Computed values

germanium vacancy (V_Ge) in the vicinity of the Ge(001)-HfO2 interface, interface 1: upper (001) face of Ge next to HfO2, distance into Ge: 1.8 Å, site coordination: 4 Ge; hybrid DFT (HSE06) (remark: one site in one model; the defect moves or rebonds away from this site; includes a wider rearrangement of the stack; this method missed its lab check; includes rebonding); vertical level above valence band of Ge (charge +3 to +2) 0.46 eV; relaxation energy after the vertical transition (charge +3 to +2) 0.43 eV; vertical level above valence band of Ge (charge +2 to +3) -0.39 eV; relaxation energy after the vertical transition (charge +2 to +3) 0.42 eV; mass-weighted displacement ΔQ between the charge states (+3/+2) 4.6 amu^½ Å